Compound, Space group, Case, Functional, Remark, Result
F1 Nb1 O7 Sb1 Ta1, Amm2, -, LDA, -, E_f -2.77 eV/atom
As7 Ga3 In4, P1, "V_As× (site 2 of 7), 28-atom cell, from the pure elements", r2SCAN+D3(BJ), doubtful: it includes the strain energy of another functional's geometry, defect formation energy 3.22 eV